zirconium monocarbide in Fm-3m, No. 225, vacancy-mediated Sb diffusion, substituting for Zr, as a complex with a vacant Zr site; PBEsol on r2SCAN geometries (remark: the same calculation in r2SCAN missed its lab check; a lower path may be missing); activation energy of diffusion at a fixed vacancy concentration: 2.70 eV
SiHCl3* → SiCl3* + H*, Ni/Si-terminated NiSi(111), 0.6 iPr-dad nm⁻² precoverage, 1.54 nm² cell, iPr-dad: 1,4-diisopropyl-1,4-diazabutadiene; RPBE//rev-vdW-DF2; E_TS relative to the gas-phase reactant: 0.64 eV
hydroxylated α-cristobalite SiO2(101) (single silanols, 4.9 OH/nm²), band of the Si-O stretch of OH bonded to Si (the lower in wavenumber of 2 such; one mode per cell) at the reacting site after the step O-H* + Hf(MeCp)2Me(OMe) → O-Hf(MeCp)2(OMe)* + CH4, simulation cell of 1.6 nm²; r2SCAN+rVV10 (remark: not checked against measurements; the product may have lower forms); infrared intensity per cell for polarization perpendicular to the surface: 72 km/mol
amorphous phase of In-Ga-Zn-O with 1:3:2 cation stoichiometry, In atom (neighbours O at 2.07, 2.13, 2.16, 2.17 and 2.22 Å; nearest metal Ga at 2.97 Å; 5.39 Å from the defect) at an O vacancy with one H 3.9 Å away (charge 0; as H on metal; the missing O was bonded to 2 Ga and 1 Zn; the metals nearest to the vacant site are Zn at 1.4 Å, Ga at 1.9 Å, Ga at 2.3 Å, Zn at 3.1 Å and Zn at 3.7 Å); LAK on r2SCAN geometries (remark: a learned potential made the glass; this form is never the stable one in HSE06); integrated s spin density within the atom's PAW sphere: 0.001 electrons; α minus β p-electron population in the atom's PAW sphere: 0.001 electrons; on-site d spin population (PAW sphere): 0.001 electrons
O vacancy near the interface of a HfO2 and SiO2 bilayer on Si(001), HfO2 outermost, d = 2.3 Å into a-SiO2 from the second SiO2–HfO2 interface (#3), 2 Si nearest neighbours; DFT-HSE06 (remark: one site in one model); net spin polarization N↑ − N↓ in charge state 0: 0.00 μ_B; minimum silicon–silicon separation across the vacancy in the 0 charge state: 2.42 Å
loss of one Br atom from adsorbed MoO2Br2 to the Mo(110) surface, leaving MoO2Br* and Br*, at a C2H5 precoverage of 3.6 per nm², A = 1.12 nm²; rev-vdW-DF2 (remark: this method missed its lab check on clean surfaces' barriers; the layer rearranges into a higher form than its reference, and a lower one may exist; the saddle has no imaginary mode on a rigid slab); activation energy from the adsorbed reactant: 0.42 eV
amorphous In-Zn mixed oxide with a molar In-to-Zn ratio of 1:2, O atom (bonded to 1 In and 3 Zn; 3.08 Å from the defect) at an O vacancy (charge +2; the missing O was bonded to 4 Zn; nearest metals Zn at 2.0 Å, Zn at 2.4 Å, Zn at 2.8 Å, Zn at 2.8 Å and Zn at 3.1 Å); HSE06 on r2SCAN geometries (remark: such values missed their lab check; a learned potential made the glass; includes a lasting rearrangement of the glass); C_Q (e²qQ/h) of ¹⁷O: -2.56 MHz
uncoated beta-Ga2O3(010), ordered monolayer of the phosphonic acid C12H27O3P (R-PO(OH)2 → RPO3H* + H*, R = dodecyl, H* on a surface anion), 4.37 molecules/nm², 3 per cell; rev-vdW-DF2 (remark: protons moved, so the layer isn't quite the equation's product); number of gauche dihedrals in the tail chains: 0 per cell; average number of bonds between adsorbate and surface, N_b: 1.33 per molecule; mean d(O_mol–Ga_surf): 1.88 Å
amorphous Ga-Zn oxide (Ga:Zn = 1:1), Ga atom (bonded to 4 O; 3.12 Å from the defect) at an O vacancy holding one H (charge -1; as H on metal; the missing O was bonded to 2 Ga and 1 Zn; nearest metals Ga at 1.4 Å, Ga at 2.0 Å, Zn at 2.0 Å, Ga at 3.3 Å and Ga at 3.5 Å); LAK on r2SCAN geometries (remark: such values missed their lab check; a learned potential made the glass; metals trap two of the electrons; includes a lasting rearrangement of the glass); C_Q (e²qQ/h) of ⁷¹Ga: 16.4 MHz
bilayer of ZrSSe (S-Zr-Se from the bottom) on ZrSSe (Se-Zr-S from the bottom) in AcB CbA stacking, stacking sequence read from the bottom up, capital letters denote anions; rev-vdW-DF2 (remark: not checked against measurements); valence-band maximum (VBM) vs. vacuum above the slab: -5.991 eV; CB edge position vs. top vacuum level: -5.539 eV
amorphous In-Zn mixed oxide with a molar In-to-Zn ratio of 5:1, In atom (bonded to 6 O at 2.07 to 2.58 Å), pristine, quenched model 4; LAK on r2SCAN geometries (remark: such values missed their lab check, which had only other elements; a learned potential made the glass); ¹¹⁵In quadrupolar coupling constant C_Q: 159 MHz
Co in P63/mmc, free-standing 0.79 nm thick (0001) film, 4 atomic layers, with 9.6 H atoms/nm² adsorbed in an ordered layer on the top face, 300 K, current along [11-20]; DFT-PBEsol (remark: not checked against measurements); ballistic conductance per unit width: 10.7 G₀/nm; ballistic electrical conductance divided by cross-section area: 1.04 ×10¹⁵ S/m²; ballistic conductance per unit area relative to bulk: 0.934; σ/σ_bulk (same constant τ): 0.797; ratio of majority-spin to total ballistic conductance: 43 %